First-principles data

TiNb$_2$(001) slab (I4/mmm), d$_{slab}$ = 9.6 Å / r2SCAN+SOC / DOS within ~0.2 eV of E$_F$ 1.052 states/eV per atom